Calculated properties

r2SCAN+rVV10 predicts that a Cl atom (in C2H6AlCl; bonded to Al, and to Si of the surface) of reacted AlMe2Cl (turned into C2H6AlClF (with F from the slab, on Si)) on Si(111) slab with every first-layer Si singly terminated by F (areal coverage of 0.87 per square nanometer) (remark: an idealized termination; other products may be lower) has a bond length Cl-Al of 2.54 Å, a bond length Cl-Si (to the surface) of 2.14 Å and a height above the adsorbate-free surface's top heavy atom of 0.4 Å.